Simulation summary

DFT-HSE06 predicts that antifluorite Mg2C (under biaxial strain of +3% in the (001) plane) has a calculated minimum direct band gap of 1.850 eV, an energy relative to the unstrained structure of 20.88 meV atom⁻¹ and a mean in-plane stress (negative in compression) of 7.912 GPa.
DFT-HSE06 predicts that ZrPt2O6 (P-31m, No. 162) has a calculated minimum direct band gap of 3.248 eV.
r2SCANh gives Pb4SSe2Te (R3m, No. 160) a calculated minimum direct band gap of 1.126 eV.
AM05 predicts that Cs2HgClBr3 (Immm) (-0.5% biaxial strain in the (100) plane) has a calculated minimum direct band gap of 2.069 eV.
MN15 gives Zr2PtS6 (P-3m1) (+3% uniaxial strain along [1-100], other dimensions held) a calculated minimum direct band gap of 3.537 eV.
DFT-HSE06 predicts that InMoO4F (C2/m, No. 12) has a calculated minimum direct band gap of 5.571 eV.
DFT-HSE06 predicts that HgCd2SSe2 (P3m1, No. 156) (same cell size and shape as HgZn2SSe2) has a calculated minimum direct band gap of 1.098 eV.
QSGW gives 4H-SiC (at 10 gigapascals) a calculated minimum direct band gap of 4.786 eV. As measured, SiC (3C, F-43m) at ambient pressure has a smallest direct gap of 6.0 eV (298 K).
CAM-B3LYP predicts that Mg2Zn5Se7 (R3m, No. 160) has a calculated minimum direct band gap of 5.122 eV.
PBEsol0 predicts that NaIrSe2 (R3m, No. 160) (same cell size and shape as NaIrS2) has a calculated minimum direct band gap of 2.305 eV.
DFT-HSE06 gives CaCdZn2S4 (Amm2) a calculated minimum direct band gap of 2.635 eV.
DFT-PBEsol predicts that GaBP2 (R3m, No. 160) (under biaxial strain of +3% in the (0001) plane) has a calculated minimum direct band gap of 0.973 eV.
HSE12 predicts that InGaS2 (R3m, No. 160) has a calculated minimum direct band gap of 2.319 eV.
DFT-HSE06 predicts that Zn2Zr3O8 (C2/m) has a calculated minimum direct band gap of 5.231 eV and a harmonic average of the effective mass of holes over crystal directions of 1.469 m_e.
HSEsol gives LuInB2O6 (R-3, No. 148) (same cell size and shape as LuGaB2O6) a calculated minimum direct band gap of 6.935 eV.
DFT-PBEsol predicts that SrNiF6 (R-3m, No. 166) (under biaxial strain of -3% in the (11-20) plane) has a calculated minimum direct band gap of 1.448 eV.